Relaxed structures from a DFT study of these cases:
- rutile TiO2 with 4 interstitial H and 1 Ti vacancy in 16 formula units; lowest arrangement found, stress-free
- anatase TiO2 with 4 interstitial H and 1 Ti vacancy in 16 formula units; lowest arrangement found, stress-free

They can include metastable forms, forms that only their symmetry keeps from distorting, and reference structures, such as a clean host or a free molecule. Many lattices were held, and may come from another functional. Learned potentials proposed many of the starting structures, and made any amorphous part.

A crystal, started in the rutile structure (4 H, 32 O and 15 Ti atoms), relaxed in PBEsol with the lattice free:
51
Lattice="4.63 4.5979 5.8716 4.5985 4.6498 -5.8876 -4.6222 4.642 -5.9119" pbc="T T T"
O 0.769 8.383 -10.276
Ti 2.242 7.035 -7.367
O 0.837 8.445 -7.374
H -1.078 7.193 -6.57
Ti 4.533 4.765 -5.913
O 1.319 6.129 -5.889
O -1.322 7.872 -5.872
O 3.15 7.925 -5.9
Ti 0.039 4.639 -5.836
Ti 2.349 11.561 -4.456
O 0.812 3.807 -4.394
O -0.977 5.597 -4.44
O 3.642 5.643 -4.408
Ti 2.305 7.002 -4.425
O 5.471 8.424 -4.445
O 0.896 8.481 -4.407
O 3.643 10.23 -4.391
O -1.486 3.277 -2.954
O 3.077 3.436 -2.969
Ti -0.119 4.762 -2.969
O 1.332 6.125 -2.956
Ti 4.621 9.32 -3.002
Ti 4.634 4.707 -2.942
O 5.957 6.116 -2.933
O 3.162 7.914 -2.935
O 5.946 10.705 -2.933
H 0.931 2.225 -2.3
H 2.38 3.702 -2.304
O 0.809 3.823 -1.546
O -0.981 5.6 -1.463
O 3.65 5.602 -1.459
Ti 2.26 6.997 -1.502
Ti 6.9 7.04 -1.503
O 0.852 8.411 -1.492
O 5.464 8.418 -1.487
H 2.657 10.133 -1.514
O 3.641 10.211 -1.468
Ti 0.036 4.61 -0.114
Ti 4.583 4.785 0.004
O 1.339 6.083 -0.023
O 5.96 6.124 0.022
O 3.142 7.892 0.004
O 7.747 7.9 0.019
O 1.315 1.361 0.129
Ti 2.197 2.292 1.356
Ti 2.248 6.997 1.428
O 3.602 5.532 1.453
Ti 4.55 4.573 2.904
O 5.858 6.123 2.925
O 3.164 3.254 2.965
O 3.665 5.579 4.422

A crystal, started in the rutile structure (4 H, 32 O and 15 Ti atoms), relaxed in PBEsol with the lattice free:
51
Lattice="4.6201 4.62 5.849 4.6474 4.6665 -5.9062 -4.5839 4.6304 -5.8851" pbc="T T T"
O 0.973 8.378 -10.343
Ti 2.311 6.962 -7.386
O 0.962 8.391 -7.394
H -1.004 7.184 -6.602
O 1.433 6.088 -5.935
O -1.267 7.865 -5.925
O 3.263 7.896 -5.948
Ti 4.537 9.308 -5.903
O -3.214 5.971 -5.814
O -0.865 5.556 -4.476
O 3.732 5.588 -4.469
O 5.571 8.415 -4.514
O 3.732 10.193 -4.459
O 0.917 3.735 -4.436
Ti 2.363 6.903 -4.436
O 0.986 8.422 -4.43
O 3.287 3.33 -3.088
Ti -0.088 4.664 -3.05
O -1.373 3.23 -2.962
O 1.432 6.058 -2.994
O 6.05 6.079 -3.028
O -1.384 7.817 -2.986
O 3.257 7.868 -2.994
Ti -0.101 9.105 -2.995
Ti 4.627 9.277 -2.968
O 6.071 10.701 -3.021
Ti 4.584 4.602 -2.941
H 2.243 10.382 -2.28
H 1.077 2.242 -2.235
Ti 6.88 6.909 -1.587
O 3.772 10.134 -1.554
O 0.932 3.721 -1.538
O -0.887 5.527 -1.518
O 3.737 5.561 -1.506
Ti 2.315 6.931 -1.515
O 0.939 8.357 -1.535
O 5.57 8.368 -1.543
H 1.906 3.857 -1.432
O 1.428 6.039 -0.063
O 6.07 6.087 -0.065
O 3.242 7.854 -0.057
O 7.868 7.887 -0.093
Ti 4.582 9.241 -0.112
Ti 0.046 0.074 -0.045
Ti 4.722 4.75 0.024
Ti 2.179 2.32 1.309
O 3.744 5.532 1.433
Ti 2.245 6.971 1.417
Ti 7.058 7.17 1.364
O 6.053 6.089 3.044
O 3.719 5.53 4.351

A crystal, started in the rutile structure (4 H, 32 O and 15 Ti atoms), relaxed in r2SCAN+rVV10 with the lattice free:
51
Lattice="4.6227 4.6025 5.8912 4.5951 4.645 -5.9029 -4.6095 4.6319 -5.9244" pbc="T T T"
O 0.781 8.381 -10.306
Ti 2.234 7.018 -7.371
O 0.847 8.441 -7.388
H -1.086 7.231 -6.587
Ti 4.534 4.766 -5.916
O 1.319 6.122 -5.907
O -1.327 7.882 -5.89
O 3.15 7.916 -5.913
Ti 0.026 4.624 -5.846
O -0.971 5.59 -4.454
O 5.469 8.42 -4.455
Ti 2.352 11.56 -4.456
O 0.824 3.802 -4.406
O 3.636 5.634 -4.42
Ti 2.292 6.999 -4.423
O 0.897 8.472 -4.419
O 3.641 10.224 -4.402
O -1.479 3.273 -2.963
O 3.095 3.418 -2.97
Ti -0.112 4.741 -2.962
O 1.332 6.122 -2.962
Ti 4.611 9.298 -3.002
Ti 4.636 4.719 -2.942
O 5.951 6.118 -2.947
O 3.164 7.909 -2.945
O 5.94 10.705 -2.941
H 0.948 2.182 -2.305
H 2.42 3.679 -2.306
O 0.804 3.828 -1.539
O -0.981 5.597 -1.471
O 3.649 5.602 -1.467
Ti 2.253 6.988 -1.487
Ti 6.898 7.042 -1.498
O 0.856 8.406 -1.492
O 5.466 8.417 -1.487
H 2.669 10.124 -1.516
O 3.64 10.193 -1.474
Ti 0.029 4.605 -0.102
Ti 4.584 4.792 0.016
O 1.338 6.086 -0.02
O 5.954 6.129 0.022
O 3.146 7.888 0.005
O 7.743 7.899 0.019
O 1.31 1.375 0.112
Ti 2.196 2.285 1.356
O 3.6 5.536 1.459
Ti 2.241 6.993 1.456
Ti 4.532 4.568 2.926
O 5.856 6.113 2.93
O 3.159 3.253 2.966
O 3.657 5.577 4.431

A crystal, started in the rutile structure (4 H, 32 O and 15 Ti atoms), relaxed in LDA with the lattice free:
51
Lattice="4.5858 4.5525 5.8271 4.5497 4.6073 -5.8417 -4.5767 4.5982 -5.8697" pbc="T T T"
O 0.758 8.304 -10.207
Ti 2.209 6.962 -7.307
O 0.835 8.365 -7.322
H -1.056 7.093 -6.542
Ti 4.494 4.72 -5.853
O 3.128 7.85 -5.858
Ti 0.019 4.579 -5.795
O 1.301 6.074 -5.846
O -1.294 7.786 -5.842
O 0.814 3.764 -4.363
O -0.964 5.543 -4.413
O 3.606 5.593 -4.374
Ti 2.258 6.941 -4.391
O 5.426 8.346 -4.41
O 0.9 8.406 -4.38
O 3.608 10.132 -4.372
Ti 2.318 11.463 -4.417
Ti 4.546 9.22 -2.98
O -1.464 3.249 -2.938
O 3.039 3.408 -2.936
Ti -0.121 4.709 -2.947
Ti 4.573 4.673 -2.916
O 1.318 6.066 -2.939
O 5.898 6.058 -2.915
O 3.137 7.847 -2.916
O 5.882 10.609 -2.917
H 0.925 2.23 -2.261
H 2.333 3.664 -2.261
O 0.821 3.773 -1.543
O -0.967 5.542 -1.452
O 3.611 5.549 -1.451
Ti 2.23 6.928 -1.479
Ti 6.829 6.971 -1.485
O 0.85 8.328 -1.488
O 5.415 8.342 -1.484
H 2.603 10.06 -1.487
O 3.595 10.125 -1.456
Ti 0.033 4.553 -0.109
Ti 4.543 4.726 0.007
O 1.327 6.023 -0.028
O 5.899 6.069 0.016
O 3.118 7.821 -0.002
O 7.674 7.83 0.017
O 1.314 1.351 0.11
Ti 2.185 2.28 1.348
O 3.563 5.477 1.44
Ti 2.217 6.918 1.433
O 3.142 3.218 2.931
Ti 4.5 4.542 2.896
O 5.799 6.073 2.912
O 3.629 5.523 4.38
